Simulation summary

Compound & Space group & Case & Functional & Remark & Calculated smallest direct gap [eV] \\
\hline
ScIn2N3 & P3m1 & (0001)-plane biaxial strain: +1% & r2SCAN & - & 1.005 \\
AlNbO4 & P2/c & - & HISS+SOC & - & 5.680 \\
Zn2Cd4SeTe5 & P3m1 & +3% biaxial strain in the (0001) plane & r²SCAN50 & - & 3.506 \\
Ga4AlBSb6 & P3m1 & - & HSE06 & doubtful & 0.290 \\